| formula | symmetry | system | theory | remark | result |
|---|---|---|---|---|---|
| amorphous InGaZnO4 (cooled at 270 K/ps) | - | Ga atom (bonded to 4 O at 1.78 to 1.89 Å), defect-free, quenched sample 7 | HSE06 on r2SCAN geometries | such values missed their lab check; a learned potential made the glass | quadrupole coupling C_Q of ⁷¹Ga -20.5 MHz |
| titanium aluminum nitride TiAlN2 | I4_1/amd | one H atom captured by the Al monovacancy, H neighboring 1 N, after a single Ti hop from its own site to one normally held by Al | RPBE on rescaled r2SCAN geometries | not checked against measurements; the lone vacancy reconstructs, with one Ti atom moved from its own site to a site of Al | binding energy of interstitial H to the vacancy (positive if they attract, without zero-point energy) 2.06 eV; binding energy of interstitial H to the vacancy (positive if they attract, with zero-point energy from r2SCAN) 2.04 eV |
| gas-phase dissociation GeH2(NMe2)2 → GeH2(NMe2) + NMe2 | - | - | B2GP-PLYP-D3(BJ)//ωB97X-D3(BJ) | not checked against measurements | bond dissociation energy at 0 K 3.03 eV |
| MeSH adsorbed on hydroxylated α-Al2O3(0001), with 15.3 bridging OH per nm² | - | coverage 0.73 × 10¹⁴ cm⁻², molecular state | RPBE-D3//r2SCAN+rVV10 | not checked against measurements | adsorption energy (negative if bound) -0.53 eV |
| M-phase (P21/c) ZrO2 (110) film with 8 layers of metal ions and vacuum on both sides | - | 2 H2O adsorbed on each surface per 39 Å² cell | one-shot HSE06 on r2SCAN+rVV10 orbitals and geometries | not checked against measurements; sensitive to the arrangement of H | change in ionisation energy from the bare film (from the bulk band edge, mean of both faces) -0.23 eV |
| clean W(110) | - | ordered monolayer of the sulfonic acid C12H26O3S (R-SO3H → RSO3* + ½ H2, R = dodecyl), grafting density 4.04 molecules/nm², 2 per simulation cell | rev-vdW-DF2 | this kind of calculation missed its lab check; such tilts were far too large | mean tilt of the tails from the surface normal 44 degrees |
| the reaction SiHN(C(CH3)(NCH3))(CH3)* → SiN(C(CH3)(NCH3))(CH3)* + H* on Ni(111) | - | - | rev-vdW-DF2 | this method missed its lab check | activation barrier from the adsorbed reactant 0.37 eV |
| scandium iridium germanide ScIrGe | Pnma | at the r2SCAN equilibrium geometry, lattice constants ordered b < a < c | DFT (PBEsol) | - | ballistic conductance per area (across the (001) plane) 0.182 ×10¹⁵ S/m²; ballistic conductance per area (across the (100) plane) 0.153 ×10¹⁵ S/m²; ballistic conductance per area (across the (010) plane) 0.194 ×10¹⁵ S/m²; ballistic conductance per area (across the (110) plane) 0.184 ×10¹⁵ S/m²; ballistic conductance per area (across the (101) plane) 0.175 ×10¹⁵ S/m²; ballistic conductance per area (across the (011) plane) 0.202 ×10¹⁵ S/m² |
| gaseous GeO(OH)2⁻ | - | doublet, anion of: dihydroxooxogermanium | ωB97X-D3(BJ) | - | Hirshfeld charge on the Ge atom 0.20 e; Hirshfeld charge on the lone O on the central Ge -0.60 e; least positive Hirshfeld charge on one hydroxo ligand -0.30 e; most positive Hirshfeld charge on one hydroxo ligand -0.29 e; Hirshfeld spin population on the Ge atom 0.56; Hirshfeld spin population on the lone O on the central Ge 0.26 |
| gaseous RuHCl3 | - | name: trichlorohydridoruthenium | ωB97M-V//ωB97X-D3(BJ) | not checked against measurements; a ground state's spin is unsure | vertical ionization energy 9.71 eV; adiabatic ionization energy (the cation is rearranged) 9.31 eV; vertical electron affinity 2.81 eV; adiabatic electron affinity 3.53 eV; anion vertical detachment energy 3.80 eV |
| fluorinated (-111)-oriented surface of monoclinic-phase HfO2 with fluorine at 18.3 atoms per square nanometre | - | one impact of a neutral 15 eV Ar atom, incidence ⊥ surface, F 1.14 Å off the incident axis at height 1.0 Å, Hf 1.30 Å off it at depth 0.5 Å, slab T = 0 K, depth from the top host atom (+ below, − above) | r2SCAN molecular dynamics | one trajectory, not a mean | depth of the projectile (at 82.1 fs) -1.14 Å; depth of the projectile (at 127.1 fs) -2.32 Å; depth of the projectile (at 145.1 fs) -2.90 Å; depth of the projectile (at 163.1 fs) -3.48 Å; depth of the projectile (at 199.1 fs) -4.67 Å |
| a-In–Ga–Zn–O with cation ratio In:Ga:Zn = 2:2:1 | - | O atom (bonded to 2 In and 2 Ga at 1.82 to 2.59 Å), pristine, quenched model 8 | r2SCAN meta-GGA | such values missed their lab check; a learned potential made the glass | quadrupole coupling C_Q of ¹⁷O 3.41 MHz; field-gradient asymmetry η 0.57 |
| aqueous conversion of [In(C2H7NO)2(H2O)2]³⁺ (distorted octahedral, singlet, ligand bound by 2 alcohol OH and 2 amine N, protonated at coordinated alcohol O ×2) to [In(C2H7NO)(C2H8NO)(OH)(H2O)3]³⁺ (octahedral, singlet, ligand bound by 1 alcohol OH and 1 amine N, protonated at alcohol O, amine N and coordinated alcohol O) | - | balanced by liquid water; ligand, in any protonation state: ethanolamine | PBE0-D3(BJ)/SMD//B3LYP-D4 with no outer waters | not checked against measurements | standard Gibbs energy change at 25 °C 20.1 kJ/mol |
| In solute at the Σ3 (111)[1-10] STGB in fcc Cu | - | 1 solute atom per 0.66 nm² | r2SCAN meta-GGA | not checked against measurements | free-surface segregation energy from a substitutional site in bulk Cu (negative if bound) (solute at its most stable site on either fracture surface) -1.24 eV |
| gas-phase dissociative ionization e⁻ + Ti(OMe)3(SMe) → Ti(OMe)3 + SMe⁺ + 2 e⁻ | - | - | r2SCAN-D4//ωB97X-D3(BJ) | not checked against measurements | thermochemical threshold energy at 0 K 12.13 eV |
| dissociation of adsorbed CH3CHO into adsorbed CH3CO and H on Ir(211) | - | - | optB88-vdW//rev-vdW-DF2 | the same calculation in rev-vdW-DF2 missed its lab check | activation barrier from the adsorbed reactant 0.06 eV; energy of the transition state relative to the gas-phase reactant -1.58 eV |
| N-for-O substitution in amorphous Ga-Zn oxide with 1 Ga to every 5 Zn | - | O site with original O–Zn bond lengths of 1.82, 2.05, 2.12 and 2.18 Å, E_F at the CBM, referenced to ½N2 and ½O2 | DD-PBE0 | a learned potential made the glass; not checked against measurements, and a related check on crystals missed; one site in one model | formation energy (charge +1) 6.58 eV; formation energy (charge -1) 3.06 eV |
| WO(NH2) + O channel of gas-phase WO2(NH2) dissociation | - | - | PBE0-D3(BJ)//ωB97X-D3(BJ) | not checked against measurements | bond dissociation energy at 0 K 7.31 eV |
| 4H-SiC | - | Gd_Si defect, 1×10²⁰ cm⁻³ defects of charge -1 on quasi-cubic Si sites of the 4H lattice, ignoring scattering by free carriers | r2SCAN + T-matrix and Boltzmann transport | this method missed its lab check on dopants that give free carriers; the defect's scattering is probably a little low | mean phonon-defect scattering rate (2 THz) 7.0 ns⁻¹; mean phonon-defect scattering rate (3 THz) 960 ns⁻¹; mean phonon-defect scattering rate (4 THz) 140 ns⁻¹; mean phonon-defect scattering rate (6 THz) 66 ns⁻¹; mean phonon-defect scattering rate (8 THz) 89 ns⁻¹; mean phonon-defect scattering rate (12 THz) 89 ns⁻¹ |
| silicon (100) surface, 2×1 dimer reconstruction, with one hydrogen atom on each dimer atom | - | reaction Ru(cymene)(chd) → Ru(cymene)* + chd (Ru(cymene)(chd) = (1,3-cyclohexadiene)(p-cymene)ruthenium), 1.18 nm² surface unit cell, gas-phase pressure of 10 Pa | transition-state theory on optB88-vdW//r2SCAN+rVV10 | r2SCAN+rVV10 missed its lab check on sticking probabilities; a lower path may exist; crowded by its periodic images; the adsorbed product is no minimum | log10 of the net rate per site in s⁻¹, ignoring competing reactions (150 °C) -6.3; log10 of the net rate per site in s⁻¹, ignoring competing reactions (250 °C) -5.4; log10 of the net rate per site in s⁻¹, ignoring competing reactions (350 °C) -4.7; log10 of the net rate per site in s⁻¹, ignoring competing reactions (450 °C) -4.2 |
| OsO + O channel of gas-phase OsO2 dissociation | - | - | r2SCAN-D4//ωB97X-D3(BJ) | not checked against measurements; a ground state's spin is unsure; lacks the spin-orbit correction | bond dissociation energy at 0 K 6.85 eV |
| reaction H2* → 2 H* on Mo(110) precovered with 1.1 PhEt per nm² | - | 1.75 nm² cell, PhEt: ethylbenzene | harmonic transition-state theory on optB88-vdW//rev-vdW-DF2 | the same calculation in rev-vdW-DF2 missed its lab check on clean surfaces' barriers | log10 of the backward rate constant in s⁻¹ (300 °C, per site at unit coverages) 4.8; log10 of the reaction probability per collision from the gas (300 °C, if the layer doesn't block it) 0.0 |
| HfO2 (amorphous) on WS2 (monolayer) | - | O atom (bonded to 2 Hf at 1.97 to 1.98 Å with an angle of 133°; 2.2 Å into the amorphous HfO2 from the interface) in a stack | r2SCAN ΔSCF on HSE06+D3(BJ) geometries | atoms' shifts narrowly missed their lab check; one small model of the interface | core-level O 1s binding-energy shift (relative to the mean line inside the amorphous HfO2) -0.86 eV |
| a-InZnO (In:Zn = 2:1) | - | O atom (bonded to 3 In and 1 Zn; 3.20 Å from the defect) at an O vacancy holding two H (charge 0; as two H on metals; the missing O was bonded to 4 In; nearest metals In at 2.1 Å, In at 2.2 Å, In at 2.7 Å, In at 3.0 Å and In at 3.5 Å) | r2SCAN meta-GGA | not checked against measurements; a learned potential made the glass; the structure isn't a minimum in HSE06; with the core hole its sign may differ | initial-state O 1s binding-energy shift (relative to its element's mean in the defect-free film) -0.52 eV; initial-state O 1s binding-energy shift (relative to the same atom without the defect) -0.36 eV |